Simulation summary

| crystal | symmetry | system | theory | result | experiment |
|---|---|---|---|---|---|
| tetragonal Nb₅Ga₂Sb | I4/mcm | - | r2SCAN | permittivity at 633 nm (ε1) 4.7; permittivity at 633 nm (ε2) 21 | - |
| orthorhombic CsRbAl₂As₂O₇ | Imm2 | - | r2SCAN | electron mass (along a) 0.82 m_e; electron mass (along b) 1.2 m_e; electron mass (along c) 2.4 m_e | - |
| orthorhombic Sr₆PdPt | Amm2 | - | r2SCAN+rVV10 | bulk modulus 21 GPa | - |
| triclinic Ag₂Te₄O₁₁ | P-1 | - | r2SCAN | electrons per atom (filled shells, O 2p) 5.0; band centre from the valence band top (filled shells, O 2p) -3.44 eV | - |
| tetragonal KN₃ | - | - | r2SCAN shifted to the HSE06 gap | refractive index at long wavelengths 1.74; electronic permittivity 3.01; refractive index at 589 nm 1.77; birefringence at long wavelengths 0.415; birefringence at 589 nm 0.457; Abbe number 28 | electronic permittivity 2.3, size of the birefringence 0.14 (at 589 nm, approximate value) |
| CsRb3K4Br8 | R-3m | - | r2SCAN+rVV10 | quadrupole coupling size (Rb) 4.22 MHz; highest NQR line (Rb) 2.22 MHz | - |
| tetragonal IrAgIn₄ | I4/mcm | - | r2SCAN | nearest neighbours (Ir–In) 2.82 Å; nearest neighbours (Ir–Ag) 2.85 Å | - |
| monoclinic CaRhF₅ | C2/c | - | r2SCAN | electrons per atom (filled shells, Rh 4d) 7.0; band centre from the valence band top (filled shells, Rh 4d) -2.09 eV; electrons per atom (filled shells, F 2p) 5.6; band centre from the valence band top (filled shells, F 2p) -4.40 eV | - |
| orthorhombic Ti₂Mn₂Sn | Cmmm | - | r2SCAN | electrons per atom (filled shells, Sn 5p) 3.2; band centre from the Fermi level (filled shells, Sn 5p) -3.07 eV | - |
| orthorhombic Sr₂BiFeO₅ | Cmc2₁ | - | r2SCAN+U | electron mass (along b) 21 m_e; electron mass (along a) 30 m_e; electron mass (along c) 34 m_e | - |
| tetragonal K₂PdH₄ | I4/mmm | - | r2SCAN shifted to the HSE06 gap | onset of direct absorption at 1 per μm 3.91 eV; computed onset above band gap 0.00 eV; onset of direct absorption at 10 per μm 4.42 eV; direct absorption at 589 nm 0.00 per μm; efficiency of an ideal solar cell 0.5 μm thick by direct absorption 0.1 % | - |
| orthorhombic VMoAl | Cmcm | - | r2SCAN | volume 14.5 Å³ per atom | - |
| GdCuPb | P63/mmc | - | r2SCAN | bulk modulus 73 GPa | - |
| hexagonal LuCo₃B₂ | P6/mmm | - | r2SCAN | elastic constant (C11) 414 GPa; elastic constant (C12) 103 GPa; elastic constant (C13) 147 GPa; elastic constant (C33) 364 GPa; elastic constant (C44) 154 GPa | - |
| trigonal HfZrC | P3m1 | - | r2SCAN | field gradient Vzz (Hf) 4.02 ×10²¹ V/m²; field gradient's asymmetry (Hf) 0.00; quadrupole coupling size (Hf) 328 MHz; highest NQR line (Hf) 70.3 MHz; field gradient Vzz (Zr) 0.98 ×10²¹ V/m²; field gradient's asymmetry (Zr) 0.00 | - |
| Rb3TeSe2 | P-62m | - | r2SCAN+rVV10 | nearest neighbours (Se–Se) 2.43 Å; nearest neighbours (Te–Te) 2.78 Å; nearest neighbours (Rb–Se) 3.40 Å | - |
| monoclinic C₆N₄S₂Cl₂ | P2₁/c | - | r2SCAN+rVV10 | distance to the next valence band 0.00 eV | - |
| PbCdOCl2 | P21/c | - | r2SCAN | hole mass (along b) 1.9 m_e; hole mass (at 2° from the normal to the bc plane) 3.9 m_e; hole mass (at 2° from c) 6.8 m_e | - |
| monoclinic Ba₂USbSe₆ | P2₁/c | 121Sb Mössbauer spectrum | r2SCAN+rVV10 | isomer shift against InSb (Sb) -7.40 mm/s; quadrupole coupling (Sb) -0.79 mm/s; field gradient Vzz (Sb) 1.80 ×10²¹ V/m²; field gradient's asymmetry (Sb) 0.83 | - |
| triclinic Ni₂CoMn₃(PO₄)₆ | P1 | - | r2SCAN+U | electrons per atom (filled shells, Ni 3d) 8.2; band centre from the valence band top (filled shells, Ni 3d) -3.63 eV; electrons per atom (filled shells, Co 3d) 6.7; band centre from the valence band top (filled shells, Co 3d) -5.57 eV; electrons per atom (filled shells, Mn 3d) 4.8; band centre from the valence band top (filled shells, Mn 3d) -4.79 eV | - |
| Ba3InTi2O9 | P-3m1 | - | r2SCAN | plasma frequency 1.32 eV; rms Fermi velocity 1.59 ×10⁵ m/s; resistivity times mean free path 48.2 ×10⁻¹⁶ Ω m²; lowest plasma frequency 0.95 eV; highest plasma frequency 1.48 eV; resistivity times mean free path along best axis 39.4 ×10⁻¹⁶ Ω m² | - |
| rhombohedral Zr₂AlN | R-3m | - | r2SCAN | interband ε2 (0.5 eV) 28; interband ε2 (0.75 eV) 23; interband ε2 (1 eV) 26; interband ε2 (1.25 eV) 25; interband ε2 (1.5 eV) 24; interband ε2 (2 eV) 23 | - |
| ScZr6Zn2 | C2/m | - | r2SCAN | electrons per atom (filled shells, Sc 3d) 2.0; band centre from the Fermi level (filled shells, Sc 3d) -1.28 eV; electrons per atom (filled shells, Zr 4d) 3.2; band centre from the Fermi level (filled shells, Zr 4d) -1.49 eV; electrons per atom (filled shells, Zn 3d) 9.9; band centre from the Fermi level (filled shells, Zn 3d) -7.34 eV | - |
| tetragonal Cu₂PSe₄ | I-42m | - | r2SCAN | mean Bader basin volume (Cu) 14.7 Å³; mean Bader basin volume (P) 15.4 Å³; mean Bader basin volume (Se) 28.2 Å³ | - |
| orthorhombic BaZn(CN₂)₂ | Pbca | - | r2SCAN | elastic constant (C11) 48.8 GPa; elastic constant (C12) 35.3 GPa; elastic constant (C13) 39.0 GPa; elastic constant (C22) 84.3 GPa; elastic constant (C23) 42.3 GPa; elastic constant (C33) 93.5 GPa | - |
| Mg3MnI8 | R-3m | - | r2SCAN+U+rVV10 shifted to the HSE06 gap | refractive index at long wavelengths 2.08; electronic permittivity 4.31; refractive index at 589 nm 2.14; birefringence at long wavelengths 0.041; birefringence at 589 nm 0.049; Abbe number 23 | - |
| Sr2ScRuO6 | Fm-3m | - | HSE06 | computed band gap 1.90 eV | - |
| orthorhombic BaLaCuSe₃ | Cmcm | - | r2SCAN+rVV10 | distance to the next valence band 0.01 eV | - |
| tetragonal Fe₂RuZnN | P4/mmm | - | r2SCAN | magnetic moment 0.00 μB per atom | - |
| tetragonal La₂Au₃Al₄Sn | P-4m2 | - | r2SCAN | resistivity times mean free path along worst axis 42.1 ×10⁻¹⁶ Ω m² | - |
| Sc5Mg2Ni2Au | P4/mbm | - | r2SCAN | electrons per atom (filled shells, Sc 3d) 2.0; band centre from the Fermi level (filled shells, Sc 3d) -1.63 eV; electrons per atom (filled shells, Ni 3d) 8.9; band centre from the Fermi level (filled shells, Ni 3d) -2.32 eV; electrons per atom (filled shells, Au 5d) 9.6; band centre from the Fermi level (filled shells, Au 5d) -5.35 eV | - |
| trigonal LaYIrO₆ | P-31c | 193Ir Mössbauer spectrum | r2SCAN | isomer shift against Ir metal (Ir) 0.83 mm/s | - |